First-principles data

Compound & Space group & Case & Theory & Remark & Result \\
\hline
Ru1 Ta4 W1 & - & film with its surfaces parallel to the (110) planes, about 9 Å thick, with Os for the outermost Ru & HSE12s & - & computed bandgap 0.00 eV \\
Bi1 In2 P1(1 1 0) surface & #122 & 8.9 Å film & r²SCAN & - & mean distance to the closest neighbouring atom 2.637 Å; film thickness (nucleus to nucleus) 7.438 Å; minimum distance between any two atoms 2.523 Å \\
Au3 Nb1 Te4 & #215 & - & HSE & - & computed maximum gap around the Fermi energy 1.610 eV; computed HOMO-LUMO energy gap ΔEHL 1.610 eV \\
Al2 Cu4 Y1(1 0 1) surface & #139 & 4.0 Å film & LDA & - & E_vac − EF 4.84 eV \\
M'-LuTaO4 & P2/c & - & r²SCAN & - & ΔHf -3.55 eV atom⁻¹ \\
Mo1 N4 Ta1 W2(112̄0) surface & #187 & 4.3 Å film & AM05 & - & electronic DOS in a window of about ±0.2 eV centered on the Fermi energy 0.526 states/eV per atom \\
Ni3Ga2Al & P4/mmm & (110) surface, 6.1 Å film & MACE-MPA-0 (machine-learned potential) & - & surface energy per unit area 1.13 J/m² \\
Ca2La2AlGaS8 & Pm & - & LAK & doubtful: it includes the strain energy of another functional's geometry & energy of mixing ΔE_mix (reference states: CaLaAlS₄ and CaLaGaS₄, both in space group P21/m) 0.161 meV atom⁻¹ \\
In1 Mg2 Rh4 Ti1 & #123 & Va_Rh⁰, 32-atom cell & r²SCAN+D3(BJ) & - & electronic DOS in a window of about ±0.4 eV centered on the Fermi energy 0.280 states/eV per atom \\
Ba1 Ca2 Mg1(1 1 0) surface & #99 & 5.8 Å film & r²SCAN & - & mean distance to the closest neighbouring atom 3.447 Å; film thickness (nucleus to nucleus) 3.321 Å; minimum distance between any two atoms 3.206 Å \\
S3 Sr1 Y2 & #164 & Se_S (next to 6 Y), 1 in 12 & r²SCAN & - & unit cell dimension a 4.022 Å; c-axis lattice parameter 9.916 Å; average distance from the dopant site to its 6 nearest neighbors 2.853 Å; volumetric strain based on volume per atom 1.127 % \\
Fe(112̄0) surface & #191 & 5.7 Å film & MGGAC & - & electronic DOS in a window of about ±0.2 eV centered on the Fermi energy 0.844 states/eV per atom; degree of spin polarisation around EF -71.06 %; largest local magnetic moment (spin contribution) 2.867 μB \\
Al8 C3 N4 & #166 & Si_C (6-fold site), 1 in 9 & r²SCAN & - & electronic DOS in a window of about ±0.4 eV centered on the Fermi energy 0.100 states/eV per atom \\
O8 P2 Sr1 V1 & #12 & Va_O⁰ (site 3 of 3), 48-atom cell, from the pure elements & HSE & doubtful: it includes the strain energy of another functional's geometry & formation energy E_f 4.56 eV \\
Co1 Ga2 S4 & #82 & In_Co, 20% In & GGA-PBEsol & - & total spin moment ms of the cell 11 μB; largest local magnetic moment (spin contribution) 2.000 μB \\
Mn4 Ti1 V5 & #123 & - & HSE & - & computed bandgap 0.00 eV \\